Relaxed structures from a DFT study of Pd on Ta's site in Ta2O5 (C2/c)

They can include metastable forms and reference structures, such as a clean host or a free molecule. Learned potentials proposed many of the starting structures, and made any amorphous part.

A periodic cell (O50PdTa19, charge -5), relaxed in HSE06 with forces of up to 0.13 eV/Å left:
70
Lattice="6.4114 -7.3006 0.0282 -7.7548 -2.4335 5.341 -5.068 -7.3006 -5.3974" pbc="T T T"
Ta -0.674 -13.496 -4.25
Ta -3.613 -11.036 -3.913
Pd -4.676 -6.321 -3.701
O -1.784 -14.946 -3.351
O -1.745 -10.094 -3.408
O -4.279 -9.483 -2.844
O 2.12 -11.824 -2.719
O -0.747 -12.492 -2.58
O -7.146 -9.984 -2.617
O -0.749 -7.579 -2.568
O -3.239 -11.789 -2.085
O 3.159 -9.329 -1.96
O -3.218 -7.046 -1.833
Ta -1.415 -11.072 -1.522
Ta -7.852 -8.496 -1.464
Ta -1.553 -6.074 -1.515
O -6.071 -12.663 -1.374
Ta 2.119 -10.881 -1.253
O 0.316 -10.229 -1.348
Ta -4.269 -8.521 -1.286
O -6.07 -7.843 -1.327
Ta 2.041 -6.024 -1.264
O 0.279 -5.392 -1.267
Ta -4.358 -13.578 -1.113
O -8.771 -11.889 -0.774
O 3.794 -6.926 -0.767
O -2.409 -14.273 -0.652
O -2.449 -9.429 -0.681
O -2.517 -4.597 -0.648
O -5 -14.971 -0.326
O -4.911 -10.006 -0.104
O 1.438 -7.575 -0.126
O -4.982 -5.094 -0.116
O 1.462 -2.728 -0.106
O -7.875 -14.373 0.037
O -1.464 -2.416 -0.034
O -1.43 -11.899 0.109
O -7.787 -9.488 0.07
O -1.42 -7.043 0.133
O -10.197 -10.247 0.538
O 5.618 -7.509 0.555
O -3.949 -12.525 0.691
O -3.959 -7.65 0.687
O 2.441 -5.214 0.654
O -3.93 -2.751 0.744
Ta -8.552 -10.953 1.206
Ta -2.081 -8.537 1.164
Ta -2.119 -3.682 1.239
O -6.694 -11.647 1.298
O -0.312 -9.225 1.327
O -6.738 -6.75 1.343
Ta -8.537 -6.039 1.305
Ta -4.973 -6.081 1.414
O -0.329 -4.371 1.37
Ta -4.952 -10.945 1.473
Ta 1.45 -8.479 1.468
O -3.075 -5.252 1.974
O -3.114 -10.041 2.055
O -9.334 -7.54 2.105
O -5.7 -9.445 2.513
O 0.816 -7.013 2.535
O -5.51 -4.64 2.574
O -2.109 -7.596 2.77
O -8.506 -5.003 2.789
O -4.641 -6.984 3.337
O -4.577 -2.099 3.356
O -0.882 -10.265 3.819
Ta -2.725 -6.095 3.883
Ta -2.703 -10.794 4.075
Ta -5.589 -3.641 4.184

A periodic cell (O50PdTa19, charge +3, net moment 4 μB), relaxed in HSE06 with forces of up to 0.14 eV/Å left:
70
Lattice="6.4114 -7.3006 0.0282 -7.7548 -2.4335 5.341 -5.068 -7.3006 -5.3974" pbc="T T T"
Ta -0.886 -13.318 -4.179
O -5.302 -6.832 -4.06
Ta -3.659 -10.899 -3.944
Pd -3.523 -6.04 -3.77
O -1.799 -14.94 -3.368
O -1.763 -10.071 -3.36
O 2.106 -11.885 -2.817
O -4.275 -9.431 -2.839
O -0.755 -12.472 -2.559
O -7.206 -10.013 -2.562
O -0.772 -7.56 -2.523
O -3.279 -11.812 -2.057
O 3.145 -9.384 -2.009
O -3.298 -6.907 -1.984
Ta -1.374 -10.964 -1.473
Ta -7.894 -8.539 -1.489
O -6.07 -12.794 -1.374
O -6.124 -7.806 -1.402
Ta -1.408 -6.057 -1.405
Ta -4.229 -13.309 -1.308
Ta 2.155 -10.933 -1.254
O 0.357 -10.25 -1.334
Ta -4.369 -8.474 -1.269
Ta 2.112 -6.117 -1.289
O 0.363 -5.359 -1.332
O -2.553 -14.306 -0.676
O -8.883 -11.806 -0.676
O -2.434 -9.4 -0.704
O -2.446 -4.514 -0.675
O 3.956 -6.965 -0.646
O -4.96 -10.002 -0.182
O -4.946 -5.135 -0.159
O -5.008 -14.974 -0.149
O 1.458 -7.558 -0.136
O 1.473 -2.598 -0.081
O -7.808 -14.348 0.11
O -1.474 -11.927 0.089
O -8.032 -9.466 0.12
O -1.455 -2.159 0.137
O -1.445 -7.019 0.163
O -3.965 -12.527 0.642
O -3.95 -7.653 0.605
O -10.374 -10.006 0.66
O 2.479 -5.18 0.698
O -3.958 -2.771 0.657
Ta -2.105 -8.632 1.074
Ta -8.502 -6.095 1.211
Ta -2.119 -3.667 1.248
O -6.708 -11.67 1.316
Ta -8.442 -10.996 1.292
O -6.737 -6.792 1.294
O -0.331 -4.332 1.345
Ta -4.916 -10.97 1.387
O -0.355 -9.193 1.381
Ta 1.466 -8.514 1.426
Ta -4.946 -6.113 1.369
O -3.133 -10.069 1.968
O -9.543 -7.636 2.002
O -3.128 -5.199 2.018
O -5.645 -9.476 2.499
O -5.655 -4.652 2.52
O 0.787 -7.054 2.584
O -2.266 -7.618 2.826
O -8.528 -5.128 2.763
O -4.515 -7.016 3.325
O -4.645 -2.108 3.329
Ta -2.795 -10.962 3.937
O -1.024 -10.242 4.014
Ta -2.827 -5.99 3.978
Ta -5.684 -3.64 4.01

A periodic cell (O50PdTa19, charge +3), relaxed in DD-RSH-CAM with forces of up to 0.22 eV/Å left:
70
Lattice="6.4114 -7.3006 0.0282 -7.7548 -2.4335 5.341 -5.068 -7.3006 -5.3974" pbc="T T T"
O 1.305 -13.781 -4.537
Ta -1.051 -13.213 -4.191
Ta -3.695 -10.776 -3.933
Pd -3.37 -6.178 -3.679
O -1.767 -14.901 -3.333
O -1.763 -10.046 -3.34
O -4.272 -9.34 -2.835
O 2.196 -12.025 -2.739
O -0.786 -12.417 -2.582
O -7.221 -9.982 -2.568
O -0.735 -7.574 -2.537
O -3.29 -11.747 -2.094
O 3.15 -9.429 -2.029
O -3.185 -6.973 -1.89
Ta -7.87 -8.496 -1.533
Ta -4.168 -13.206 -1.371
Ta -1.354 -10.869 -1.441
Ta -1.36 -6.104 -1.352
O -6.028 -12.831 -1.298
O 0.403 -10.288 -1.33
O -6.09 -7.872 -1.314
Ta 2.135 -6.106 -1.342
O 0.388 -5.391 -1.327
Ta 2.19 -11.007 -1.234
Ta -4.311 -8.545 -1.153
O -2.634 -14.323 -0.666
O -8.869 -11.799 -0.72
O -2.421 -9.404 -0.666
O 3.966 -6.951 -0.653
O -2.409 -4.539 -0.635
O -4.901 -10.075 -0.167
O 1.503 -7.526 -0.107
O -4.915 -5.149 -0.122
O 1.493 -2.545 -0.08
O -1.518 -11.954 0.043
O -5.754 -15.439 0.08
O -7.976 -14.276 0.093
O -8.07 -9.438 0.102
O -1.452 -2.152 0.123
O -1.414 -7.054 0.196
O -4.019 -12.628 0.628
O -10.276 -9.976 0.681
O -3.938 -7.661 0.659
O 2.386 -5.151 0.722
O -3.933 -2.761 0.651
Ta -8.514 -6.086 1.185
Ta -2.137 -3.641 1.242
O -6.704 -11.646 1.303
Ta -8.451 -10.993 1.264
O -0.314 -9.22 1.342
Ta -2.084 -8.545 1.283
O -6.75 -6.776 1.277
Ta -4.909 -11.025 1.435
Ta 1.436 -8.515 1.416
Ta -4.971 -6.128 1.409
O -0.335 -4.26 1.375
O -3.14 -10.092 1.988
O -3.122 -5.189 2.029
O -9.48 -7.668 2.067
O -5.637 -9.502 2.478
O -5.643 -4.62 2.491
O 0.803 -7.055 2.613
O -8.561 -5.129 2.724
O -2.152 -7.579 2.828
O -4.63 -6.973 3.327
O -4.633 -2.089 3.304
Ta -2.776 -10.955 3.926
Ta -2.772 -6.045 3.901
O -0.995 -10.321 3.971
Ta -5.597 -3.642 3.989

A periodic cell (O50PdTa19, charge +3, net moment 2 μB), relaxed in DD-RSH-CAM with forces of up to 0.34 eV/Å left:
70
Lattice="6.4114 -7.3006 0.0282 -7.7548 -2.4335 5.341 -5.068 -7.3006 -5.3974" pbc="T T T"
O 1.286 -13.806 -4.502
Ta -1.106 -13.226 -4.19
Ta -3.692 -10.755 -3.938
Pd -3.409 -6.115 -3.613
O -1.763 -10.036 -3.353
O -1.777 -14.904 -3.331
O -4.264 -9.3 -2.863
O 2.176 -11.966 -2.742
O -0.791 -12.41 -2.596
O -7.217 -9.981 -2.569
O -0.734 -7.571 -2.547
O -3.294 -11.732 -2.099
O 3.159 -9.41 -2.016
O -3.202 -6.934 -1.871
Ta -7.862 -8.526 -1.495
Ta -4.153 -13.199 -1.366
Ta -1.353 -10.875 -1.447
Ta -1.356 -6.091 -1.361
Ta 2.134 -6.115 -1.359
O -6.019 -12.872 -1.268
O 0.403 -10.278 -1.319
O -6.082 -7.866 -1.321
O 0.392 -5.386 -1.329
Ta 2.192 -10.969 -1.203
Ta -4.316 -8.546 -1.155
O -2.636 -14.331 -0.656
O -8.863 -11.81 -0.73
O -2.421 -9.403 -0.68
O 3.961 -6.944 -0.659
O -2.405 -4.526 -0.632
O -4.902 -10.082 -0.178
O 1.509 -7.526 -0.106
O -4.906 -5.143 -0.129
O 1.488 -2.574 -0.113
O -1.532 -11.961 0.031
O -5.831 -15.474 0.088
O -7.992 -14.297 0.089
O -8.018 -9.47 0.098
O -1.444 -2.147 0.124
O -1.413 -7.05 0.185
O -4.013 -12.627 0.631
O -10.331 -10.03 0.69
O -3.934 -7.666 0.651
O 2.354 -5.152 0.726
O -3.931 -2.758 0.654
Ta -8.507 -6.099 1.197
Ta -2.126 -3.644 1.246
O -6.68 -11.677 1.322
Ta -8.405 -10.992 1.261
O -0.306 -9.216 1.34
Ta -2.074 -8.545 1.269
O -6.742 -6.778 1.269
Ta -4.893 -11.027 1.432
Ta 1.442 -8.503 1.428
Ta -4.959 -6.131 1.394
O -0.33 -4.255 1.392
O -3.134 -10.089 1.983
O -3.113 -5.194 2.027
O -9.476 -7.649 2.079
O -5.646 -9.502 2.46
O -5.643 -4.622 2.458
O 0.803 -7.053 2.62
O -8.55 -5.117 2.723
O -2.151 -7.584 2.816
O -4.631 -6.978 3.319
O -4.635 -2.096 3.32
Ta -2.761 -10.95 3.927
Ta -2.773 -6.061 3.903
O -0.979 -10.315 3.972
Ta -5.589 -3.67 3.965

A periodic cell (O50PdTa19, charge +2, net moment 3 μB), relaxed in DD-RSH-CAM with forces of up to 0.18 eV/Å left:
70
Lattice="6.4114 -7.3006 0.0282 -7.7548 -2.4335 5.341 -5.068 -7.3006 -5.3974" pbc="T T T"
Ta -0.908 -13.309 -4.153
O -5.324 -6.807 -4.014
Ta -3.649 -10.894 -3.943
Pd -3.525 -6.027 -3.743
O -1.768 -10.063 -3.361
O -1.785 -14.924 -3.346
O 2.118 -11.887 -2.797
O -4.262 -9.439 -2.819
O -0.798 -12.421 -2.583
O -7.228 -9.997 -2.6
O -0.801 -7.566 -2.592
O -3.287 -11.809 -2.059
O 3.147 -9.4 -2.006
O -3.306 -6.914 -1.991
Ta -7.875 -8.529 -1.503
Ta -1.407 -10.895 -1.439
O -6.099 -7.869 -1.37
Ta -1.422 -6.087 -1.438
O 0.351 -5.411 -1.354
Ta -4.233 -13.298 -1.308
O -6.057 -12.781 -1.326
O 0.357 -10.277 -1.332
Ta 2.12 -6.09 -1.29
Ta 2.15 -10.945 -1.231
Ta -4.313 -8.516 -1.24
O -2.555 -14.313 -0.674
O -8.877 -11.844 -0.701
O -2.453 -9.399 -0.697
O 3.964 -6.971 -0.654
O -2.444 -4.535 -0.673
O -5.018 -14.955 -0.117
O -4.944 -10.006 -0.148
O 1.481 -7.529 -0.1
O -4.928 -5.134 -0.137
O 1.491 -2.592 -0.063
O -7.834 -14.377 0.071
O -1.486 -11.934 0.07
O -8.03 -9.493 0.076
O -1.463 -7.052 0.102
O -1.461 -2.18 0.114
O -3.959 -12.525 0.635
O -10.391 -9.997 0.647
O -3.951 -7.648 0.641
O -3.95 -2.765 0.642
O 2.473 -5.178 0.699
Ta -8.429 -11.018 1.234
Ta -2.103 -8.527 1.243
Ta -8.52 -6.081 1.191
Ta -2.128 -3.668 1.233
O -6.696 -11.65 1.331
O -0.33 -9.194 1.328
O -6.752 -6.772 1.274
O -0.329 -4.296 1.349
Ta -4.905 -10.963 1.416
Ta 1.435 -8.514 1.428
Ta -4.967 -6.125 1.385
O -3.128 -10.071 1.982
O -9.557 -7.634 1.992
O -3.136 -5.2 2.014
O -5.625 -9.487 2.52
O -5.662 -4.636 2.495
O 0.799 -7.057 2.602
O -8.55 -5.125 2.74
O -2.144 -7.555 2.778
O -4.628 -6.972 3.339
O -4.651 -2.117 3.319
Ta -2.79 -10.959 3.935
Ta -2.788 -6.08 3.913
O -1.007 -10.296 4.015
Ta -5.644 -3.665 3.994

A periodic cell (O50PdTa19, charge +1, net moment 2 μB), relaxed in DD-RSH-CAM with forces of up to 0.17 eV/Å left:
70
Lattice="6.4114 -7.3006 0.0282 -7.7548 -2.4335 5.341 -5.068 -7.3006 -5.3974" pbc="T T T"
Ta -0.669 -13.421 -4.126
Ta -3.611 -10.958 -3.985
O -5.362 -6.731 -3.996
Pd -3.557 -6.034 -3.749
O -1.779 -10.055 -3.373
O -1.772 -14.939 -3.336
O 2.115 -11.878 -2.794
O -4.265 -9.467 -2.822
O -0.813 -12.396 -2.599
O -7.229 -10.01 -2.592
O -0.81 -7.56 -2.6
O -3.303 -11.809 -2.056
O 3.151 -9.398 -1.995
O -3.319 -6.913 -1.993
Ta -1.404 -10.933 -1.463
Ta -7.872 -8.527 -1.5
Ta -1.422 -6.077 -1.447
Ta -4.244 -13.291 -1.299
O -6.066 -12.781 -1.331
O 0.353 -10.27 -1.329
Ta -4.3 -8.528 -1.276
O -6.109 -7.895 -1.326
O 0.35 -5.417 -1.35
Ta 2.142 -10.939 -1.227
Ta 2.137 -6.064 -1.226
O -2.563 -14.315 -0.668
O -8.877 -11.837 -0.709
O -2.462 -9.403 -0.703
O -2.442 -4.532 -0.678
O 3.973 -6.967 -0.635
O -5.012 -14.951 -0.117
O -4.944 -10.003 -0.135
O 1.48 -7.541 -0.099
O -4.934 -5.131 -0.142
O 1.482 -2.586 -0.072
O -7.872 -14.353 0.067
O -1.495 -11.938 0.065
O -8.045 -9.494 0.081
O -1.468 -7.052 0.088
O -1.46 -2.175 0.117
O -3.965 -12.514 0.647
O -10.416 -10.007 0.646
O -3.951 -7.647 0.639
O -3.949 -2.761 0.647
O 2.443 -5.16 0.658
Ta -8.443 -11.019 1.229
Ta -2.103 -8.532 1.226
Ta -8.537 -6.085 1.201
Ta -2.121 -3.673 1.237
O -6.701 -11.64 1.34
O -0.322 -9.177 1.329
O -6.76 -6.761 1.277
O -0.328 -4.3 1.335
Ta -4.913 -10.936 1.433
Ta 1.451 -8.503 1.441
Ta -4.966 -6.132 1.376
O -3.116 -10.071 1.99
O -9.555 -7.632 1.993
O -3.136 -5.197 1.995
O -5.653 -4.636 2.49
O -5.597 -9.482 2.567
O 0.8 -7.049 2.606
O -8.553 -5.129 2.746
O -2.149 -7.551 2.762
O -4.627 -6.962 3.326
O -4.651 -2.118 3.327
Ta -2.789 -10.953 3.938
Ta -2.806 -6.088 3.914
O -1.008 -10.297 3.976
Ta -5.652 -3.666 3.994

A periodic cell (O50PdTa19, net moment 1 μB), relaxed in DD-RSH-CAM with forces of up to 0.13 eV/Å left:
70
Lattice="6.4114 -7.3006 0.0282 -7.7548 -2.4335 5.341 -5.068 -7.3006 -5.3974" pbc="T T T"
Ta -0.651 -13.437 -4.125
Ta -3.61 -10.954 -3.996
O -5.345 -6.759 -4.026
Pd -3.52 -6.087 -3.783
O -1.769 -14.932 -3.368
O -1.795 -10.062 -3.368
O 2.138 -11.922 -2.798
O -4.272 -9.49 -2.808
O -0.798 -12.409 -2.594
O -7.212 -9.996 -2.612
O -0.811 -7.549 -2.581
O -3.295 -11.821 -2.049
O 3.128 -9.406 -2.009
O -3.297 -6.937 -2.009
Ta -1.41 -10.93 -1.478
Ta -7.857 -8.523 -1.495
O -6.088 -7.855 -1.372
Ta -1.424 -6.074 -1.436
Ta -4.24 -13.296 -1.3
O -6.057 -12.785 -1.324
Ta 2.136 -10.962 -1.253
O 0.352 -10.283 -1.341
Ta -4.304 -8.521 -1.275
O 0.35 -5.416 -1.335
Ta 2.136 -6.065 -1.21
O -2.554 -14.312 -0.67
O -8.869 -11.84 -0.71
O -2.458 -9.399 -0.699
O -2.449 -4.533 -0.685
O 3.972 -6.967 -0.639
O -4.99 -14.988 -0.144
O -4.947 -9.988 -0.128
O 1.477 -7.544 -0.091
O -4.943 -5.115 -0.122
O 1.45 -2.681 -0.127
O -7.862 -14.358 0.071
O -1.508 -11.934 0.062
O -7.871 -9.468 0.062
O -1.476 -7.044 0.096
O -1.474 -2.179 0.093
O -3.993 -12.519 0.649
O -10.357 -10.074 0.604
O -3.955 -2.765 0.641
O -3.962 -7.622 0.651
O 2.458 -5.176 0.676
Ta -8.572 -10.926 1.198
Ta -2.131 -8.533 1.236
Ta -8.549 -6.087 1.193
Ta -2.117 -3.665 1.233
O -6.769 -11.588 1.31
O -0.335 -9.162 1.332
O -6.764 -6.731 1.3
O -0.336 -4.308 1.341
Ta -4.997 -10.953 1.424
Ta 1.452 -8.523 1.445
Ta -4.978 -6.076 1.427
O -3.134 -10.067 1.991
O -9.535 -7.652 1.978
O -3.119 -5.194 2
O -5.602 -9.482 2.582
O 0.803 -7.049 2.607
O -5.602 -4.612 2.577
O -8.568 -5.13 2.741
O -2.151 -7.547 2.769
O -4.616 -6.967 3.345
O -4.627 -2.099 3.324
Ta -2.805 -10.95 3.915
Ta -2.804 -6.081 3.932
O -1.027 -10.287 3.989
Ta -5.663 -3.599 4.12

A periodic cell (O50PdTa19, charge -1), relaxed in DD-RSH-CAM with forces of up to 0.21 eV/Å left:
70
Lattice="6.4114 -7.3006 0.0282 -7.7548 -2.4335 5.341 -5.068 -7.3006 -5.3974" pbc="T T T"
Ta -0.645 -13.431 -4.142
O -5.334 -6.738 -4.066
Ta -3.619 -11.002 -3.942
Pd -3.514 -6.052 -3.817
O -1.756 -14.94 -3.382
O -1.795 -10.064 -3.367
O 2.139 -11.902 -2.804
O -4.275 -9.501 -2.799
O -0.783 -12.428 -2.6
O -7.203 -9.992 -2.627
O -0.812 -7.545 -2.589
O -3.285 -11.862 -2.025
O 3.119 -9.399 -2.009
O -3.294 -6.941 -2.018
Ta -1.476 -10.985 -1.48
Ta -7.86 -8.512 -1.483
O -6.095 -12.71 -1.378
O 0.318 -10.313 -1.362
O -6.078 -7.859 -1.381
Ta -1.45 -6.069 -1.445
Ta 2.1 -10.954 -1.259
Ta -4.292 -8.508 -1.282
O 0.34 -5.428 -1.34
Ta -4.351 -13.483 -1.185
Ta 2.132 -6.068 -1.215
O -2.429 -14.272 -0.679
O -8.871 -11.835 -0.709
O -2.46 -9.403 -0.69
O 3.973 -6.968 -0.652
O -2.455 -4.535 -0.694
O -4.956 -14.87 -0.127
O -4.947 -9.97 -0.12
O 1.48 -7.56 -0.105
O -4.947 -5.117 -0.12
O 1.466 -2.689 -0.076
O -7.883 -14.342 0.061
O -1.472 -11.906 0.108
O -7.863 -9.476 0.061
O -1.474 -7.042 0.089
O -1.476 -2.176 0.09
O -10.351 -10.061 0.599
O -3.961 -2.768 0.632
O -3.963 -12.49 0.663
O -3.958 -7.617 0.652
O 2.457 -5.197 0.673
Ta -8.581 -10.934 1.202
Ta -2.128 -8.533 1.228
Ta -8.531 -6.082 1.189
Ta -2.131 -3.657 1.228
O -6.768 -11.586 1.305
O -0.336 -9.16 1.334
O -6.75 -6.739 1.319
O -0.348 -4.316 1.32
Ta -4.993 -10.953 1.415
Ta -4.971 -6.073 1.432
Ta 1.453 -8.506 1.458
O -3.128 -10.062 1.994
O -9.519 -7.636 1.963
O -3.13 -5.189 1.996
O -5.601 -9.48 2.576
O 0.806 -7.059 2.587
O -5.606 -4.618 2.593
O -2.151 -7.541 2.762
O -8.56 -5.13 2.751
O -4.629 -6.974 3.337
O -4.618 -2.11 3.328
Ta -2.805 -10.956 3.908
Ta -2.798 -6.065 3.923
O -1.026 -10.293 3.996
Ta -5.662 -3.616 4.149

A periodic cell (O50PdTa19, charge -2, net moment 1 μB), relaxed in DD-RSH-CAM with forces of up to 0.20 eV/Å left:
70
Lattice="6.4114 -7.3006 0.0282 -7.7548 -2.4335 5.341 -5.068 -7.3006 -5.3974" pbc="T T T"
Ta -0.703 -13.448 -4.144
O -5.511 -6.876 -4.071
Ta -3.635 -11.003 -3.934
Pd -3.516 -6.11 -3.843
O -1.808 -14.949 -3.359
O -1.798 -10.065 -3.384
O 2.135 -11.894 -2.8
O -4.284 -9.489 -2.805
O -0.786 -12.43 -2.583
O -7.201 -9.982 -2.626
O -0.803 -7.553 -2.593
O -3.289 -11.848 -2.04
O 3.134 -9.391 -2.014
O -3.281 -6.961 -2.006
Ta -1.468 -10.994 -1.491
Ta -7.864 -8.508 -1.478
Ta -1.456 -6.054 -1.469
O -6.093 -12.713 -1.366
O 0.321 -10.292 -1.374
O -6.08 -7.861 -1.362
Ta 2.102 -10.953 -1.286
Ta -4.288 -8.502 -1.284
O 0.34 -5.428 -1.316
Ta -4.352 -13.506 -1.165
Ta 2.119 -6.066 -1.221
O -2.418 -14.263 -0.665
O -8.853 -11.855 -0.722
O -2.464 -9.395 -0.694
O 3.942 -6.966 -0.667
O -2.457 -4.531 -0.687
O -4.95 -14.89 -0.15
O -4.939 -9.971 -0.12
O 1.472 -7.57 -0.106
O -4.938 -5.107 -0.125
O 1.454 -2.695 -0.083
O -7.89 -14.355 0.063
O -1.451 -11.876 0.103
O -7.854 -9.482 0.06
O -1.471 -7.038 0.086
O -1.481 -2.178 0.077
O -10.304 -10.122 0.572
O -3.948 -12.489 0.666
O -3.959 -7.612 0.651
O 2.398 -5.191 0.653
O -3.96 -2.76 0.653
Ta -8.572 -10.949 1.199
Ta -2.125 -8.519 1.208
Ta -8.515 -6.066 1.214
Ta -2.147 -3.645 1.224
O -6.749 -11.597 1.294
O -0.344 -9.17 1.337
O -6.725 -6.718 1.312
O -0.362 -4.305 1.328
Ta -4.983 -10.948 1.418
Ta -4.956 -6.061 1.429
Ta 1.446 -8.507 1.463
O -3.134 -10.042 1.996
O -3.116 -5.189 1.997
O -9.36 -7.555 2.051
O -5.621 -9.482 2.566
O 0.79 -7.055 2.586
O -5.59 -4.616 2.589
O -8.52 -5.059 2.745
O -2.147 -7.544 2.758
O -4.63 -6.98 3.332
O -4.621 -2.111 3.339
Ta -2.794 -10.929 3.912
Ta -2.79 -6.081 3.928
O -1.013 -10.27 4.012
Ta -5.658 -3.627 4.159

A periodic cell (O50PdTa19, charge -3, net moment 2 μB), relaxed in DD-RSH-CAM with forces of up to 0.16 eV/Å left:
70
Lattice="6.4114 -7.3006 0.0282 -7.7548 -2.4335 5.341 -5.068 -7.3006 -5.3974" pbc="T T T"
Ta -0.71 -13.445 -4.146
O -5.548 -6.911 -4.078
Ta -3.633 -10.993 -3.931
Pd -3.579 -6.126 -3.873
O -1.803 -14.946 -3.351
O -1.775 -10.069 -3.397
O 2.064 -11.799 -2.762
O -4.267 -9.463 -2.816
O -0.771 -12.426 -2.578
O -7.192 -9.978 -2.617
O -0.816 -7.554 -2.601
O -3.258 -11.791 -2.074
O 3.144 -9.369 -1.998
O -3.264 -6.996 -1.84
Ta -1.462 -10.994 -1.486
Ta -7.857 -8.501 -1.474
Ta -1.499 -6.075 -1.464
O -6.103 -12.656 -1.404
Ta 2.082 -10.92 -1.257
O 0.299 -10.248 -1.328
Ta -4.287 -8.51 -1.266
O -6.078 -7.854 -1.349
O 0.323 -5.448 -1.321
Ta -4.373 -13.487 -1.203
Ta 2.095 -6.063 -1.228
O -8.826 -11.873 -0.753
O -2.428 -14.265 -0.671
O -2.459 -9.402 -0.674
O 3.94 -6.962 -0.67
O -2.463 -4.525 -0.675
O -4.999 -14.875 -0.334
O -4.929 -9.986 -0.104
O 1.486 -7.585 -0.122
O -4.943 -5.104 -0.111
O 1.46 -2.709 -0.104
O -7.879 -14.354 0.066
O -1.462 -11.892 0.097
O -7.835 -9.48 0.059
O -1.438 -7.034 0.12
O -1.476 -2.183 0.077
O -10.24 -10.214 0.524
O 2.392 -5.189 0.641
O -3.958 -12.508 0.657
O -3.958 -7.635 0.692
O -3.94 -2.744 0.708
Ta -8.563 -10.958 1.191
Ta -2.11 -8.522 1.206
Ta -8.533 -6.085 1.216
Ta -2.148 -3.646 1.235
O -6.732 -11.615 1.286
O -6.738 -6.728 1.314
O -0.356 -4.292 1.33
Ta -4.98 -10.964 1.432
O -0.335 -9.182 1.358
Ta -4.967 -6.075 1.431
Ta 1.442 -8.489 1.472
O -3.123 -10.049 2.006
O -3.11 -5.202 1.987
O -9.389 -7.559 2.056
O 0.815 -6.994 2.513
O -5.624 -9.484 2.56
O -5.574 -4.631 2.582
O -8.53 -5.063 2.74
O -2.137 -7.558 2.766
O -4.63 -6.986 3.336
O -4.62 -2.098 3.342
Ta -2.789 -10.922 3.918
Ta -2.766 -6.086 3.922
O -1.003 -10.281 4.012
Ta -5.647 -3.633 4.158

A periodic cell (O50PdTa19, charge -4, net moment 1 μB), relaxed in DD-RSH-CAM with forces of up to 0.10 eV/Å left:
70
Lattice="6.4114 -7.3006 0.0282 -7.7548 -2.4335 5.341 -5.068 -7.3006 -5.3974" pbc="T T T"
Ta -0.748 -13.469 -4.158
O -5.731 -7.129 -4.119
Ta -3.643 -11.011 -3.919
Pd -3.581 -6.226 -3.814
O -1.768 -10.087 -3.415
O -1.868 -14.945 -3.314
O 2.091 -11.799 -2.755
O -4.271 -9.477 -2.814
O -0.74 -12.448 -2.565
O -7.192 -9.969 -2.623
O -0.836 -7.58 -2.604
O -3.242 -11.796 -2.09
O 3.156 -9.367 -1.996
O -3.28 -7.03 -1.762
Ta -1.438 -11.002 -1.52
Ta -7.878 -8.504 -1.473
Ta -1.572 -6.089 -1.532
O -6.103 -12.674 -1.378
O 0.308 -10.227 -1.36
Ta 2.09 -10.924 -1.261
O -6.095 -7.865 -1.336
O 0.297 -5.494 -1.265
Ta -4.38 -13.526 -1.162
Ta -4.317 -8.548 -1.248
Ta 2.053 -6.062 -1.223
O -8.81 -11.902 -0.755
O -2.423 -14.259 -0.652
O -2.468 -9.419 -0.675
O 3.899 -6.963 -0.684
O -2.477 -4.536 -0.667
O -4.999 -14.907 -0.317
O -4.941 -10.011 -0.101
O 1.479 -7.606 -0.11
O -4.939 -5.095 -0.108
O 1.447 -2.726 -0.105
O -1.483 -2.215 0.046
O -7.866 -14.386 0.07
O -1.406 -11.85 0.086
O -7.831 -9.494 0.06
O -1.432 -7.038 0.123
O -10.214 -10.263 0.519
O 2.363 -5.203 0.639
O -3.939 -12.505 0.663
O -3.976 -7.65 0.7
O -3.946 -2.744 0.729
Ta -8.548 -10.98 1.177
Ta -2.097 -8.495 1.165
Ta -8.504 -6.021 1.212
Ta -2.157 -3.643 1.227
O -6.713 -11.639 1.29
O -6.707 -6.7 1.289
O -0.365 -4.298 1.349
O -0.346 -9.213 1.364
Ta -4.949 -6.071 1.436
Ta -4.97 -10.96 1.468
Ta 1.423 -8.494 1.488
O -3.145 -10.031 2.016
O -3.095 -5.208 1.992
O -9.173 -7.468 2.156
O 0.777 -7.01 2.533
O -5.668 -9.491 2.554
O -5.562 -4.63 2.588
O -8.494 -4.973 2.72
O -2.14 -7.572 2.763
O -4.646 -6.995 3.339
O -4.627 -2.109 3.363
Ta -2.776 -10.883 3.929
Ta -2.759 -6.119 3.925
O -0.991 -10.254 4.033
Ta -5.651 -3.65 4.178
